{"formula": "Mg5CdS6", "sg": "#12", "case": "sulfur-site nitrogen (N_{S}), Wyckoff position 8j (0.24, 0.17, 0.25)", "xc": "r2SCAN with HSE06 band edges", "E(1+/0) - E_VBM [eV]": 0.30, "E_CBM - E(1+/0) [eV]": 2.76, "E(0/1-) - E_VBM [eV]": 0.48, "E_CBM - E(0/1-) [eV]": 2.59}